We ran PBEsol on the (010) surface plane of monoclinic InGa2P2As [Cm] (film thickness 8.0 Å) and found that its valence band maximum below the vacuum level is 5.20 eV.
We ran PBE0@PBE on a 2D form of trigonal MoSSe [P-3m1] (3L) (remark: doubtful) and found that its valence band maximum below the vacuum level is 5.19 eV.
When the (100) surface plane of orthorhombic GeSc2Se2Te2 [Imm2] (film thickness 14.0 Å) is calculated with PBEsol, the valence band maximum below the vacuum level is 4.49 eV.
We ran PW91 on a sheet of Mo3Se5S (remark: doubtful) and found that its valence band maximum below the vacuum level is 5.72 eV.